Calculated properties

| crystal | space group | functional | volume [Å³ per atom] |
|---|---|---|---|
| TiRh₂Ge (titanium rhodium germanide) | I4/mmm, No. 139 | HSE06 | 13.9 |